1. m-hafnium(IV) oxide, substitutional yttrium impurity at the hafnium site adjacent to a hydrogen interstitial defect, in its lowest form at each charge: HSEsol (remark: not checked against measurements) P_min (q = 0), lowest principal value of the elastic dipole tensor P_ij (P > 0 for expansion) 5.3 eV, intermediate principal elastic dipole component, charge 0 (sign convention: positive = expansive) 9.4 eV, elastic dipole tensor, max. principal value (q = 0, > 0 for expansion) 14.3 eV